Simulation summary

amorphous Al2O3 surface with F at an areal density of 7.2 atoms/nm², N atom (bonded to 2 H and C, and to Al of the surface) of intact adsorbed aniline, coverage 0.90 per nm²
functional: r²SCAN ΔSCF on r²SCAN+rVV10 geometries
remark: not checked against measurements; one small patch, and a learned potential made the glass; the surface is metastable, as it has a lower form; a bond of the surface opens
ΔBE(N 1s) vs. N bonded to 2 H and C in C6H5NH2(g): 1.97 eV
initial-state part of the N 1s shift (relative to N bonded to 2 H and C in gaseous aniline): 2.76 eV
final-state (screening) part of the N 1s shift (relative to N bonded to 2 H and C in gaseous aniline): -0.79 eV

nitrogen-on-oxygen substitutional defect in InGaZnO4 (amorphous, low density, 5.24 g/cm³), at an O site originally bonded to Ga at 1.81 Å, Ga at 1.85 Å, Zn at 2.01 Å
functional: HSE06 (relaxed in HSE06)
remark: a learned potential made the glass; not checked against measurements, and a related check on crystals missed; one site in one model; may include the glass's own relaxation; includes a lasting rearrangement of the glass
defect correlation energy U_eff: 0.62 eV

OH-terminated amorphous SiO2 (4.1 OH nm⁻²), tricarbonyl(cycloheptatriene)molybdenum adsorbed on a full inhibitor layer of acetic acid (bound by AcOH + OH* → C2H3O2* + H2O; 3.4 per nm²), 1.45 nm² cell
functional: transition-state theory on r²SCAN+rVV10
remark: not checked against measurements; one patch of a glass that a learned potential made; the slab has a lower form; with estimated vibrations
Arrhenius activation energy E_a,des for desorption of the intact molecule, T = 250 °C: 0.64 eV
log₁₀ of the Arrhenius prefactor for desorption of the intact molecule, in s⁻¹, at 250 °C: 17.9
150 °C rate constant for desorption as the intact molecule, as log10(k/s⁻¹): 10.3
250 °C rate constant for desorption as the intact molecule, as log10(k/s⁻¹): 11.8
350 °C rate constant for desorption as the intact molecule, as log10(k/s⁻¹): 12.8

reaction Mo((CH3)3CN)2(N(CH3)2)2(g) + 6 HCHO(g) → Mo(s) + 4 C2H2(g) + 4 HCN(g) + 6 CO(g) + 15 H2(g)
functional: r²SCAN+rVV10//rev-vdW-DF2
remark: this method missed its lab check, putting depositions too far uphill
ΔE_elec of reaction: 24.75 eV
Gibbs reaction energy at 200 °C, all gases at 1 bar each: 6.79 eV
Gibbs reaction energy at 300 °C, all gases at 1 bar each: 3.80 eV
Gibbs reaction energy at 400 °C, all gases at 1 bar each: 0.77 eV

monoclinic HfO2 (P21/c), interstitial Co, in its lowest form at each charge
functional: r2SCAN
remark: the supercell may bias an open shell's anisotropy; not checked against measurements
slope of defect formation energy vs. (001) biaxial tensile strain, charge state +1, Fermi level at VBM: -78 meV/%
strain sensitivity of the charged-state formation energy at the VBM, q = +1, uniaxial tensile stress along [100], signed per unit tensile strain: -28 meV/%

Al-doped m-HfO2 (P21/c, 12.5% cation substitution, charge-compensating vacancies at 3.12% of O sites, dopants sequentially filling neighboring cation planes normal to the polar-phase b axis), stress-free, Hf28Al4O62 cell
functional: HSE06 on r²SCAN+rVV10 geometries
remark: not checked against measurements
HOMO offset relative to the polar orthorhombic Pca2_1 phase, with levels aligned at the anions: 0.16 eV
CBM relative to the polar Pca21 phase's CBM, anion-aligned: 0.29 eV

gaseous Ti(OtBu)3, name: tris(tert-butoxo)titanium
functional: ωB97X-D3(BJ)
ZPE: 10.307 eV

AlPt (#198), freestanding NW (wire axis ∥ [111], D = 1.18 nm), 64 atoms per repeat, as Al32Pt32, 300 K, current along the wire
functional: RPBE on rescaled r²SCAN geometries
remark: not checked against measurements; the k-mesh may miscount a channel
conductance in the ballistic limit (Fermi energy shifted by -0.2 eV): 3.19 G₀
conductance in the ballistic limit (Fermi energy shifted by -0.1 eV): 3.07 G₀
conductance in the ballistic limit (Fermi energy shifted by +0.1 eV): 2.81 G₀
conductance in the ballistic limit (Fermi energy shifted by +0.2 eV): 2.71 G₀

O-precovered Ru(0001) (θ = 0.25 ML, hcp hollows, 2×2 structure), RuO4 adsorbed, 1.01 nm² cell
functional: RPBE//r²SCAN+rVV10
remark: not checked against measurements; a lower, reacted state exists
ΔE_ads for the molecularly adsorbed state (negative = stable): -1.30 eV

amorphous indium gallium oxide (In:Ga = 1:1 in atomic ratio) with interstitial hydrogen, 180-atom sample no. 2
functional: HISS
remark: a learned potential made the glass; not checked against measurements
E_CBM − ε(+1/-1) for the lowest-energy site at each q (hydride only at q = -1): -0.78 eV
energy separation E_C − E_T for the +1/-1 transition between the lowest-energy sites of the two charge states: -0.69 eV

cubic In2O3, Be_In defect, on the In site with 6 O neighbours at a mean 2.19 Å, net spin 1 μB at charge 0 and 0 μB at charge -1
functional: HISS + one-dimensional multiphonon theory with HSE06 coupling
remark: the same atoms are lower as another defect; the host also self-traps holes; from an extrapolated curve; near or past the s-wave limit, so it only shows fast capture; such values missed their lab check badly, and real capture can be far faster
direct MPE hole capture cross section at 300 K (initial charge -1): 5.3e-14 cm²

the gas-phase dissociation MeSO3H⁻ (in loosely held pieces) → CH3SO2⁻ + OH, parent molecule: methanesulfonic acid
functional: ωB97M-V//ωB97X-D3(BJ)
remark: not checked against measurements
E_diss at 0 K: 1.40 eV